First-principles data

Compound & System & Method & Remark & Position of the -1/-2 charge transition level relative to the valence-band maximum of 4H-SiC [eV] \\
\hline
V_Si near the polar-face nitrided SiO$_2$–4H-SiC interface & 0.6 Å into the 4H-SiC from interface 1, the Si face, (0001), of 4H-SiC against nitrided SiO2, at a site bonded to 3 C + 1 N & HISS & one site in one model; a metastable level in HSE06; a broken-symmetry spin state; the same calculation in HSE06 missed its lab check & 2.61 \\